According to r²SCAN+rVV10, C17H50Br (P1) has a ΔEf of -0.19 eV atom⁻¹.